Calculated properties

orthorhombic In2Rb (Imma, orthorhombic) / r2SCAN+D3(BJ)-ATM / DOS within ~0.2 eV of EF: 0.623 states/eV per atom
rhombohedral IrAgS2 (R-3m, rhombohedral) / r²SCAN / conduction-band effective mass: 0.32 m_e